Simulation summary

When rhombohedral Al4C3 (R-3m) (+1.2% shear strain between [1-100] and [11-20]) is calculated with PBEsol (remark: doubtful), the electron effective mass m* is 0.34 m_0. We ran PBEsol on orthorhombic Mg2Hg2S3Se (Cmm2, no. 35) and found that its electron effective mass m* is 0.12 m_0. We ran rVV10 on triclinic C9H9ClN2O2 (P-1, no. 2) (biaxial ε_∥ = +2.4%, (001) plane) and found that its electron effective mass m* is 2.67 m_0. When rhombohedral Mg2ZrSnO6 (R3, no. 146) is calculated with WC, the electron effective mass m* is 0.46 m_0. We ran r2SCAN+SOC on Li2NaTaSe2S2 (Fmm2) and found that its electron effective mass m* is 1.10 m_0. We ran PBEsol on monoclinic K4CuAgSbBi (Cm, no. 8) and found that its electron effective mass m* is 0.27 m_0. When trigonal Nb3TeI7 (P3m1, no. 156) (uniaxial [11-20] strain of +0.8%) is calculated with r2SCAN+D3(BJ), the electron effective mass m* is 0.93 m_0. When orthorhombic Ba3ZrTi2O9 (Amm2, no. 38) (at 12 GPa) is calculated with r2SCAN+rVV10, the electron effective mass m* is 0.63 m_0.